{"formula": "underdense amorphous InGaZnO4 of density 5.53 g/cm³", "case": "Zn atom (bonded to 4 O; 3.70 Å from the defect) at interstitial H (charge +1; as a hydroxyl; nearest metals Zn at 2.4 Å, Ga at 2.6 Å, Ga at 2.6 Å, In at 3.1 Å and Zn at 3.2 Å)", "xc": "DFT (r2SCAN)", "remark": "not checked against measurements; a learned potential made the glass; without the cell's charged background, about 0.2 eV higher per unit of positive charge; with the core hole its sign may differ", "initial-state zinc 1s core-electron binding energy minus its mean value in the film without defects [eV]": 0.07, "defect-induced initial-state shift in the Zn 1s binding energy of the same atom [eV]": 0.06}